Task: estimate the HSE06 result for tetragonal Ta-Pd-Ni compound TaPd2Ni (P4/mmm) (under biaxial strain of -2.4% in the (001) plane).
Answer: magnetic moment per atom 0.26 μB/atom

Q: What does HSE06 give for orthorhombic InAlGa2P4 (indium aluminum gallium phosphide) (Amm2) (remark: without LO-TO splitting)?
A: The ω_max(Γ) is 419 1/cm.